{"formula": "HgTeCl", "sg": "P1̄", "case": "nanosheet, N = 4 layers", "xc": "HSE06+D3", "ionization potential (IP) [eV]": 5.77}
{"formula": "ZrTeHI", "case": "Se substituting for Te in a sheet, 1-in-9 replacement", "xc": "GAM", "remark": "doubtful", "ionization potential (IP) [eV]": 4.36}
{"formula": "HfFeNiSi₂", "sg": "I4̄m2", "case": "(100)-oriented surface, thickness t = 3.7 Å", "xc": "HISS", "ionization potential (IP) [eV]": 4.25}
{"formula": "In₃Ga₃SeTe₅", "sg": "Cm", "case": "nanosheet, N = 2 layers", "xc": "PBEsol+D3(BJ)", "remark": "doubtful", "ionization potential (IP) [eV]": 5.00}
{"formula": "Zn3SeTe2", "sg": "Cc", "case": "(010) surface, 6.3 Å film", "xc": "r²SCAN", "ionization potential (IP) [eV]": 5.48}
{"formula": "ordered K₂.₅Li₀.₅Sb", "sg": "R3̄m", "case": "(101̄0)-oriented surface, thickness t = 5.1 Å", "xc": "HISS", "ionization potential (IP) [eV]": 2.08}
{"formula": "H₂MnOCl₂", "sg": "Pnma", "case": "(100)-oriented surface, thickness t = 13.3 Å", "xc": "r²SCAN", "ionization potential (IP) [eV]": 5.87}
{"formula": "InSb₂S₄F", "case": "Mg substituting for Sb (5-fold site) in a sheet, 1-in-8 replacement", "xc": "EV93", "remark": "doubtful", "ionization potential (IP) [eV]": 5.34}
{"formula": "ordered RbAuSe₀.₅Te₀.₅", "sg": "Amm2", "case": "(010)-oriented surface, thickness t = 10.5 Å", "xc": "HSEsol", "remark": "doubtful: the cells may differ in a second way, such as a distortion that only some of them made, so their differences needn't come from the stated change", "ionization potential (IP) [eV]": 4.73}
{"formula": "MgGa₂Te₄", "sg": "I4̄2m", "case": "(101)-oriented surface, thickness t = 10.7 Å", "xc": "HISS", "ionization potential (IP) [eV]": 6.15}
{"formula": "BaAgF₅", "sg": "P1̄", "case": "(100)-oriented surface, thickness t = 8.3 Å", "xc": "HSE06", "ionization potential (IP) [eV]": 8.43}
{"formula": "NaCaP", "sg": "F4̄3m", "case": "(110)-oriented surface, thickness t = 4.7 Å", "xc": "sX-LDA", "ionization potential (IP) [eV]": 3.95}
{"formula": "Hf₂CN₄", "sg": "P3̄m1", "case": "(101̄1)-oriented surface, thickness t = 5.7 Å", "xc": "r²SCAN+D3(BJ)-ATM", "ionization potential (IP) [eV]": 5.81}
{"formula": "Li₂RaSiS₄", "sg": "I4̄2m", "case": "(100)-oriented surface, thickness t = 6.6 Å", "xc": "HSE06", "ionization potential (IP) [eV]": 6.48}
{"formula": "Y₂Se₂Te", "sg": "Immm", "case": "(010)-oriented surface, thickness t = 8.4 Å", "xc": "r²SCAN", "ionization potential (IP) [eV]": 5.49}
{"formula": "InNbO₃", "sg": "R3̄", "case": "nanosheet, N = 2 layers", "xc": "r²SCAN", "ionization potential (IP) [eV]": 4.36}
{"formula": "GdP5", "sg": "P21/m", "case": "(001) surface, 15.5 Å film", "xc": "PBEsol", "ionization potential (IP) [eV]": 4.76}
{"formula": "In₆HgTe₄", "sg": "P1̄", "case": "(110)-oriented surface, thickness t = 4.0 Å", "xc": "r²SCAN+SOC", "ionization potential (IP) [eV]": 4.81}
{"formula": "cobaltite (cobalt arsenide sulfide)", "case": "(010)-oriented surface, thickness t = 5.5 Å", "xc": "r²SCAN", "ionization potential (IP) [eV]": 5.04}
{"formula": "ScAsS", "sg": "P4/nmm", "case": "(100)-oriented surface, thickness t = 7.3 Å", "xc": "r²SCAN", "ionization potential (IP) [eV]": 5.11}
{"formula": "Hf3TiS5Se3", "case": "sheet", "xc": "LDA", "ionization potential (IP) [eV]": 5.90}
{"formula": "Pb2SeTe", "sg": "I41/amd", "case": "(001) surface, 9.4 Å film", "xc": "r²SCAN", "ionization potential (IP) [eV]": 4.57}
{"formula": "ordered InGaS₀.₅Te₂.₅", "sg": "Cm", "case": "(010)-oriented surface, thickness t = 6.2 Å", "xc": "HISS", "remark": "doubtful: the cells may differ in a second way, such as a distortion that only some of them made, so their differences needn't come from the stated change", "ionization potential (IP) [eV]": 6.06}
{"formula": "Cd₂HgTe₃", "sg": "Pmn2₁", "case": "(100)-oriented surface, thickness t = 9.2 Å", "xc": "r²SCAN", "ionization potential (IP) [eV]": 5.41}
{"formula": "ordered In₀.₇₅Ga₀.₂₅P₀.₅Sb₀.₅", "sg": "R3m", "case": "(112̄0)-oriented surface, thickness t = 6.5 Å", "xc": "HSE06", "ionization potential (IP) [eV]": 5.29}
{"formula": "Ag2S", "sg": "P212121", "case": "(100) surface, 8.8 Å film", "xc": "HSE06", "ionization potential (IP) [eV]": 6.04}
{"formula": "HgZnS2", "sg": "Pmn21", "case": "(110) surface, 10.6 Å film", "xc": "PBEsol", "ionization potential (IP) [eV]": 5.83}
{"formula": "ordered MoSSe₀.₅Te₀.₅", "case": "nanosheet", "xc": "r²SCAN", "remark": "doubtful", "ionization potential (IP) [eV]": 5.25}
{"formula": "HPbOI", "sg": "C2/m", "case": "nanosheet, N = 2 layers", "xc": "rVV10", "ionization potential (IP) [eV]": 5.87}
{"formula": "Li4CuNBr2", "sg": "Immm", "case": "(100) surface, 3.6 Å film", "xc": "HSE06", "ionization potential (IP) [eV]": 5.28}
{"formula": "TiCl2", "sg": "Fmm2", "case": "sheet, 2 layers", "xc": "rev-vdW-DF2", "ionization potential (IP) [eV]": 4.44}
{"formula": "InAl2As3", "sg": "Pmn21", "case": "(010) surface, 12.4 Å film", "xc": "LDA", "ionization potential (IP) [eV]": 5.28}